Crystal  Space group  Method  Shear modulus G [GPa]  Modulus of elasticity [GPa]
Cd3Sc  P63/mmc  DFT (r2SCAN)  28  75